Calculated properties

PET-OMAD-S (machine-learned potential) predicts that PdF2-type magnesium difluoride has a Debye temperature from elastic wave velocities of 628.8 K. When MgF2 (rutile, P42/mnm) is measured, the Debye temperature is 602 K (from elastic constants).
r2SCAN predicts that trigonal thallium aluminum molybdate (TlAlMo₂O₈) (space group P3̄m1, #164) has a calculated band gap of 4.35 eV.
SevenNet-0 (machine-learned potential) predicts that CoCuPd8 (space group Cmmm) (at 3 GPa) has a frequency of the lowest Γ-point optical mode (negative values denote imaginary frequencies) of 82.08 1/cm.
rVV10 predicts that monoclinic CoAsO₄ (space group C2/m, #12) (at 6 GPa) has a frequency of the lowest Γ-point optical mode (negative values denote imaginary frequencies) of 217.3 1/cm.